Simulation summary

Zr2TiSn2Se10 in C2/m, ultrathin sheet, 2 layers / rVV10 / calculated band gap: 0.18 eV
Ta6Co7 mu phase / MACE-MPA-0 (machine-learned potential) / atomic volume: 13.8 Å³/atom